Measurements on LaMnO3 (Pnma) at ambient pressure find an ordered moment of 3.7 μB (for Mn).
Task: estimate the TPSS result for cubic perovskite lanthanum manganite (at 2 GPa).
Answer: density of states within about 0.2 eV of the Fermi level 0.229 states/eV per atom, spin polarisation near the Fermi level -23.48 % and largest spin moment on one atom 3.296 μB

Task: estimate the r2SCAN meta-GGA result for IrNi3Si4 (Cc, No. 9) (+1.6% uniaxial strain along [001]).
Answer: lattice constant a 6.455 Å, lattice constant b 10.60 Å, lattice constant c 6.785 Å, density 7.877 g/cm³, mean distance to the nearest neighbour 2.306 Å and shortest distance from Ir to its first shell of neighbours 2.352 Å

Task: estimate the DFT-LDA result for ClNNi2 (P-4m2, No. 115).
Answer: density of states within about 0.2 eV of the Fermi level 0.588 states/eV per atom and mean Fermi velocity 1.458 10⁵ m/s

Q: What does DFT (PBEsol) give for Al5Cu3Zn2 (Cm, No. 8)?
A: The volume is 14.5 Å³/atom.

Task: estimate the HSE06 hybrid DFT result for NbO8Ta2V (Imm2, No. 44).
Answer: magnetic moment 0.32 μB/atom

Q: What does r2SCAN meta-GGA give for Bi2Ca2OSr2 (Imm2, No. 44)?
A: The volume is 29.4 Å³/atom.

Q: What does DFT (PBEsol) give for CaPb3 (Pm-3m) (remark: doubtful)?
A: The density of states within about 0.2 eV of the Fermi level is 0.368 states/eV per atom and the mean Fermi velocity is 5.384 10⁵ m/s.

Q: What does MACE-MPA-0 (machine-learned potential) give for Al3In5N8 (P3m1, No. 156)?
A: The volume is 14.0 Å³/atom.